Task: estimate the r²SCAN result for ZrSnO4 (space group Pmmm, no. 47).
Answer: αV/3 at 300 K (r2SCAN, full QHA) 3.4 ppm/°C, percentage of the positive CTE contribution offset by negative-Grüneisen modes at 300 K (r2SCAN) 20 % and ratio of lattice thermal conductivity to coefficient of linear thermal expansion at 300 K (r2SCAN) 7.26 MW/m

Q: What does r²SCAN give for Nb5TcNi2B6 (001) (space group Amm2, no. 38) (spin-restricted)?
A: The γ_surf is 3.24 J/m^2.

Q: What does r²SCAN+rVV10 give for Rb3Cd7TlIn3Sb13 (space group Cm) (temperature: 300)?
A: The c-axis lattice thermal conductivity at 300 K from the Boltzmann transport equation with r2SCAN is 0.34 W/m·K.

Task: estimate the r²SCAN+rVV10 with independent particles and HSE06's gap result for NdAsSe (space group Amm2, no. 38) (gap: HSE06, wavelength: 589, thickness: 500).
Answer: α at λ = 589 nm 21.06 per μm, theoretical maximum solar cell efficiency for a film 500 nm thick 11.8 % and IPA optical dielectric constant 13.25

Q: What does r²SCAN give for Ag3SnGe4P6 (space group Fmm2)?
A: The bulk modulus B is 72 GPa.

Task: estimate the Meep, on r²SCAN result for BiAsO (space group P2_1/m, no. 11).
Answer: ER of the wire-grid polarizer (WGP) at 365 nm 35.9 dB and wire-grid transmittance T at λ = 365 nm 64 %

Q: What does r²SCAN+U give for Zn4MnO5 (space group I-4m2, no. 119)?
A: The density is 5.46 g/cm^3 and the energy above the convex hull of competing phases is 10 meV/atom.

Q: What does r²SCAN give for Fe3Ni (space group R-3m)?
A: The modulus of elasticity in shear is 87 GPa and the elastic modulus is 227 GPa.

Q: What does Ziman's formula (on r²SCAN's electron-phonon coupling, with PBEsol's spin-orbit correction) give for TaW3 (space group Fm-3m)?
A: The temperature coefficient of the phonon-limited resistivity at 300 K (r2SCAN, with any spin-orbit correction) is 0.369 % per K.

Q: What does r²SCAN+rVV10 give for BiSbTe3 (space group P2/m, no. 10)?
A: The computed band-gap energy is 0.46 eV.

Task: estimate the r²SCAN, from the optical spectrum result for Sr2AlRhO6 (space group Fm-3m).
Answer: ωp,intra 2.13 eV

Task: estimate the at 0 K, r²SCAN+rVV10 result for GaRhSe3 (space group R3m, no. 160).
Answer: maximum clamped Pockels coefficient r^S 10.89 pm/V, largest product of refractive index cubed and clamped Pockels coefficient 327.1 pm/V and clamped n³r/ε in the optimal direction (ε parallel to the applied field) 31.49 pm/V

Task: estimate the HSE06 result for Cs2KSc(BO3)2 (space group P21) (temperature: 300).
Answer: phonon thermal conductivity along c at 300 K from Boltzmann transport calculations with the HSE06 hybrid functional 0.53 W/m·K

Q: What does r²SCAN+U give for Ca3LaTaV2WO12 (space group P2_1, no. 4)?
A: The net magnetic moment μ is 0.00 μ_B/atom.

Task: estimate the r²SCAN+rVV10 result for Ba2PN3 (space group Cmce, no. 64).
Answer: bulk modulus B 91 GPa

Task: estimate the r²SCAN result for indium sesquiselenide (In2Se3) (space group R-3m, no. 166) (carriers: electrons, per-atom: 0.05).
Answer: r2SCAN-calculated critical temperature for superconductivity at an electron doping level of 0.05 per atom 0.0 K, superconducting Tc from an anisotropic r2SCAN calculation with 0.05 extra electrons/atom 0.1 K, EPC constant λ at an n-type doping level of 0.05 electrons/atom (r2SCAN) 0.32 and r2SCAN logarithmically averaged phonon energy ħω_log with 0.05 added electrons per atom 10.5 meV